Calculated properties

Calculations on Hf3Ti4Sn2 (space group C2/m) with r2SCAN yield a per-atom electron population of the occupied Hf(5d) states of 3.2, a DOS-weighted average of E − EF over occupied Hf 5d states of -1.78 eV, a per-atom electron population of the occupied Ti(3d) states of 2.9, a DOS-weighted average of E − EF over occupied Ti 3d states of -1.29 eV, a per-atom electron population of the occupied Sn(5s) states of 1.3 and a DOS-weighted average of E − EF over occupied Sn 5s states of -8.38 eV. With r2SCAN, we obtain for Th₇Ru₃ (space group #186) a per-atom electron population of the occupied Th(6d) states of 2.8, a DOS-weighted average of E − EF over occupied Th 6d states of -1.95 eV, a per-atom electron population of the occupied Th(5f) states of 0.5, a DOS-weighted average of E − EF over occupied Th 5f states of -1.58 eV, a per-atom electron population of the occupied Ru(4d) states of 7.3 and a DOS-weighted average of E − EF over occupied Ru 4d states of -2.52 eV. With r2SCAN, we obtain for Hf₃PtN (space group #63) a per-atom electron population of the occupied Hf(5d) states of 2.8, a DOS-weighted average of E − EF over occupied Hf 5d states of -2.77 eV, a per-atom electron population of the occupied Pt(5d) states of 8.8, a DOS-weighted average of E − EF over occupied Pt 5d states of -4.30 eV, a per-atom electron population of the occupied N(2p) states of 4.1 and a DOS-weighted average of E − EF over occupied N 2p states of -5.26 eV. With r2SCAN+rVV10, we obtain for CuTe (space group #164) a per-atom electron population of the occupied Cu(3d) states of 9.7, a DOS-weighted average of E − EF over occupied Cu 3d states of -3.02 eV, a per-atom electron population of the occupied Te(5s) states of 1.9, a DOS-weighted average of E − EF over occupied Te 5s states of -11.30 eV, a per-atom electron population of the occupied Te(5p) states of 4.4 and a DOS-weighted average of E − EF over occupied Te 5p states of -2.94 eV. With r2SCAN, we obtain for TiIrGe (space group Ima2) a per-atom electron population of the occupied Ti(3d) states of 2.9, a DOS-weighted average of E − EF over occupied Ti 3d states of -2.44 eV, a per-atom electron population of the occupied Ir(5d) states of 8.0, a DOS-weighted average of E − EF over occupied Ir 5d states of -3.73 eV, a per-atom electron population of the occupied Ge(4s) states of 1.4 and a DOS-weighted average of E − EF over occupied Ge 4s states of -10.26 eV. Calculations on Rh₄PdZn₅ (space group #123) with r2SCAN yield a per-atom electron population of the occupied Rh(4d) states of 8.7, a DOS-weighted average of E − EF over occupied Rh 4d states of -1.94 eV, a per-atom electron population of the occupied Pd(4d) states of 9.6, a DOS-weighted average of E − EF over occupied Pd 4d states of -3.04 eV, a per-atom electron population of the occupied Zn(3d) states of 10 and a DOS-weighted average of E − EF over occupied Zn 3d states of -6.81 eV. With r2SCAN+U, we obtain for Mn₂Nb₃VO₁₂ (space group #7) a per-atom electron population of the occupied Mn(3d) states of 5.1, a barycentre of the filled part of the Mn 3d band referenced to the valence band edge Ev of -2.36 eV, a per-atom electron population of the occupied Nb(4d) states of 2.5, a barycentre of the filled part of the Nb 4d band referenced to the valence band edge Ev of -4.84 eV, a per-atom electron population of the occupied V(3d) states of 2.8 and a barycentre of the filled part of the V 3d band referenced to the valence band edge Ev of -4.53 eV. With r2SCAN, we obtain for Ti₁₀Sb₇ (space group #162) a per-atom electron population of the occupied Ti(3d) states of 3.1, a DOS-weighted average of E − EF over occupied Ti 3d states of -1.77 eV, a per-atom electron population of the occupied Sb(5s) states of 1.5, a DOS-weighted average of E − EF over occupied Sb 5s states of -10.60 eV, a per-atom electron population of the occupied Sb(5p) states of 3.7 and a DOS-weighted average of E − EF over occupied Sb 5p states of -4.06 eV.